Simulation summary

## Sn3PO4F3 (P1, #1), substitutional hydrogen on the oxygen site (1-fold site), 1 in every 12 substituted
r²SCAN+rVV10 results
energy of substitution: 5.38 eV

## HfZrAg (P4/mmm, #123)
PET-MAD-S 1.6 (machine-learned potential) results
ΔE_f: -0.10 eV atom⁻¹

## Zr2AuAl2 (P4/mbm, #127)
AM05 results
DOS near E_F (about ±0.4 eV): 0.445 states/eV per atom

## MoW3Si4Ge4 (Immm, #71)
optPBE-vdW results
remark: doubtful: it includes the strain energy of another functional's geometry
energy relative to the composition-weighted average of MoSiGe and WSiGe in their Cmmm forms: 0.132 meV per atom

## ScHfAu4 (C2/m), (010) surface, 7.0 Å film
r²SCAN+SOC results
DOS near E_F (about ±0.2 eV): 0.557 states/eV per atom

## ZrTiSe2Te2 (P3m1, #156), substitutional bromine on the tellurium site (next to 3 Ti), 1 in every 8 substituted
rev-vdW-DF2 results
DOS near E_F (about ±0.4 eV): 0.538 states/eV per atom

## Pt3Ni5 (Cmmm, #65)
DFT (PBEsol) results
DOS near E_F (about ±0.4 eV): 1.510 states/eV per atom
spin polarisation near the Fermi level: -42.69 %
maximum local spin moment: 0.700 Bohr magnetons

## RaFAt (P4/nmm, #129), substitutional oxygen on the fluorine site, 1 in every 8 substituted
HSE06 hybrid DFT results
computed largest eigenvalue gap in the neighborhood of the Fermi level: 2.554 eV
computed gap between the highest occupied and lowest unoccupied levels: 1.203 eV
cell spin magnetic moment: 1 Bohr magnetons
maximum local spin moment: 0.861 Bohr magnetons

## trigonal potassium hexahydridosilicate, neutral missing hydrogen atom, 54-atom supercell, referenced to the pure elements
DFT (PBEsol) results
formation energy: 1.21 eV

## CdIn2O4 (I41/amd), Gd substituting for In, 1 in 8
DFT (PBEsol) results
cell spin magnetic moment: 7 Bohr magnetons
maximum local spin moment: 6.836 Bohr magnetons

## Ba3NiO4 (R-3c), Na substituting for Ba, 1 in 12
N12 results
cell spin magnetic moment: 8.998 Bohr magnetons
maximum local spin moment: 1.335 Bohr magnetons

## NiTeO4 (P2_1/c, #14)
TM results
maximum local spin moment: 1.607 Bohr magnetons

## B2 AgCd(110) surface, 14.1 Å thick film
r2SCAN meta-GGA results
surface energy: 0.78 J/m2

## FeCo3Al4 (P4/mmm, #123), substitutional palladium on the cobalt site (site 2 of 2), 1 in every 12 substituted
DFT (PBEsol) results
a-axis lattice constant: 2.840 Å
lattice constant c: 11.38 Å
average distance from the dopant site to its 8 nearest neighbors: 2.536 Å
per-atom volume change ΔV/V_0: 1.515 %

## Cd3HgZn2Te6 (Pm, #6), neutral missing tellurium atom (next to 2 Cd, 1 Hg and 1 Zn), 24-atom supercell, referenced to the pure elements
HSE06 hybrid DFT results
remark: doubtful: it includes the strain energy of another functional's geometry
formation energy: 2.18 eV

## Ti2MoAl(110) surface (P4/mmm, #123), 11.4 Å thick film
HSEsol+SOC results
remark: doubtful: it includes the strain energy of another functional's geometry
surface energy: 2.53 J/m2